DFT results

amorphous In-Ga-Zn oxide (In:Ga:Zn = 3:1:1), In atom (bonded to 5 O at 2.11 to 2.23 Å), defect-free, quenched sample 3 | r²SCAN with semicore states (remark: such values missed their lab check, which had only other elements; a learned potential made the glass) | C_Q(¹¹⁵In) 200 MHz